When the band of the torsion of OH bonded to Si (mixed with the Hf-C stretch of CH3 bonded to Hf; one mode per cell) at the reacting site after the step O-H* + HfCp2Me2 → O-Hf(C5H5)2Me* + CH4 on (101)-oriented alpha-cristobalite SiO₂ with 4.9 Q3 Si-OH surface sites per nm² (computational cell 1.6 nm² in area) is calculated with r2SCAN+rVV10 (remark: the product may have lower forms), the share of the named motion in the band is 71 %.